Simulation summary

Formula  Symmetry  Case  Functional  Remark  Largest shift of a host atom [Å]
Sc₆Ag₅Cu  Immm, #71  neutral O in an interstitial position, 24-atom cell  r2SCAN  -  0.683
MgZnO2  Pmc21  neutral H interstitial, 32-atom cell  r2SCAN  -  0.808
SrCaNI  R3m, #160  neutral Ca self-interstitial, 28-atom cell  r2SCAN  -  0.554
Au₄InSi  P1̄, #2  neutral Au-site vacancy (site 4 of 4), 36-atom cell  PBEsol  -  0.774
TiBr₂ (titanium dibromide)  C2/m, #12  neutral Ti self-interstitial, 36-atom cell  r2SCAN+D3(BJ)  -  0.155
H₂HgNCl  Pmma, #51  neutral N self-interstitial, 40-atom cell  rVV10  -  1.843
Ag₂CuSnSe₄  I4̄, #82  neutral Ag self-interstitial, 32-atom cell  r2SCAN  -  0.310
MgZr₃Ni₈  Cm, #8  neutral Ni-site vacancy (site 4 of 4), 36-atom cell  r2SCAN  -  0.088
MgSn₃Zn₂O₆  Pmm2, #25  neutral Sn self-interstitial, 24-atom cell  HSE06+D3  -  3.051
alpha-cristobalite germanium dioxide  P4₁2₁2, #92  neutral H in an interstitial position, 24-atom cell  r2SCAN  -  0.304
CsICl₆  R3̄m, #166  neutral Li in an interstitial position, 32-atom cell  r2SCAN  doubtful: the cell's symmetry or starting geometry may have kept it from a lower structure  0.236
Mg₂PdGa₈  P4/mmm, #123  neutral Ga self-interstitial, 33-atom cell  r2SCAN  -  0.169